When the reaction Cl* + H* → HCl(g) (recombinative desorption) at the two atoms of one dimer (Ge-Cl and Ge-H) on otherwise H-covered Si(001)-2×1, with its top two layers of Ge (2.36 nm² cell) is calculated with transition-state theory on HSE06-D3(BJ)//r2SCAN+rVV10 (remark: r2SCAN+rVV10 missed its lab check on barriers; the products lie above the transition state), the decadic logarithm of the kinetic constant for passing over the barrier, k in s⁻¹, at 400 °C is -0.1, the decadic logarithm of the kinetic constant for passing over the barrier, k in s⁻¹, at 600 °C is 3.0, the decadic logarithm of the kinetic constant for passing over the barrier, k in s⁻¹, at 800 °C is 4.9 and the decadic logarithm of the kinetic constant for passing over the barrier, k in s⁻¹, at 1000 °C is 6.2.